Simulation summary

With rev-vdW-DF2, we obtain for CHF3 adsorbed on Rh(111) a maximum F-C bond length within the adsorbate of 1.35 Å and a d(C–H) in the adsorbate of 1.10 Å.